Calculated properties

- AgAuHg2Te2I2 [Pmc21]: PBEsol formation energy -0.19 eV/atom
- molybdenum ditelluride, two-dimensional crystal: RPBE work function 4.43 eV
- HgCd2S2Se [P3m1], (11-20) surface, 8.5 Å film: HSE06 calculated smallest direct gap 2.031 eV
- Co2NiSi6 [Immm], (1 0 0) surface, 7.6 Å film: PBE mean distance to the nearest neighbour 2.326 Å, distance between the film's outermost nuclei 5.875 Å, shortest distance between two atoms 2.297 Å
- Cd4ZnS2Se3 [Imm2], (1 0 0) surface, 4.2 Å film: PBEsol ionization energy 5.84 eV
- AuIn2 [P4/nmm], (1 0 0) surface, 7.1 Å film: PET-OMat-S (machine-learned potential) surface energy 0.34 J/m2
- Li2MnN2 [P-3m1]: LDA largest spin moment on one atom 2.982 μB
- ZrSnO4 [I41/a]: r2SCAN+D3(BJ) (remark: doubtful: the cell and its end members may not have kept one structure) energy of mixing from ZrO2 and SnO2 in the P42/nmc structure -19.22 meV/atom
- InAlAs2 [Ima2], neutral vacancy on the aluminum sublattice (V_Al) (site 2 of 2), 32-atom cell, from the pure elements: PBE formation energy 3.53 eV
- C16 Zr2Ni [I4/mcm], (1 0 1) surface, 10.2 Å film: PBE mean distance to the nearest neighbour 2.641 Å, distance between the film's outermost nuclei 8.664 Å, shortest distance between two atoms 2.544 Å
- Pd2In3 [P-3m1], (10-10) surface, 12.0 Å film: PBE calculated band gap 0.00 eV
- cotunnite-type ZrO2 [Pnma], (001) surface, 6.5 Å film: PBEsol mean distance to the nearest neighbour 2.067 Å, distance between the film's outermost nuclei 5.796 Å, shortest distance between two atoms 2.016 Å